InCu₂Ag in P4/mmm
functional: DFT (PBE)
incompressibility: 100 GPa

ordered Na₀.₅Li₀.₅S in P3m1, P3m1-type order, 75% pairs of dissimilar atoms
functional: MACE-MPA-0 (machine-learned potential)
incompressibility: 26 GPa

CrCoTa in P3m1
functional: MACE-MPA-0 (machine-learned potential)
incompressibility: 190 GPa

zinc blende CdSe, same cell size and shape as HgSe
functional: DFT (PBE)
incompressibility: 39 GPa
measured: unstrained CdSe (P63mc): bulk modulus = 53 GPa

rock salt HgS
functional: DFT (PBEsol)
incompressibility: 82 GPa
measured: HgS (cinnabar, P3121): bulk modulus = 19.4 GPa (diamond-anvil powder XRD)

ordered Mg₀.₅Hg₀.₅S in R3m
functional: DFT-LDA
incompressibility: 63 GPa

AlGa₂In₃N₆ in Cm
functional: PET-MAD-S 1.6 (machine-learned potential)
incompressibility: 165 GPa

hexagonal CdTe
functional: r2SCAN meta-GGA
incompressibility: 40 GPa
measured: CdTe (zincblende, F-43m): bulk modulus = 42.5 GPa (ultrasonic)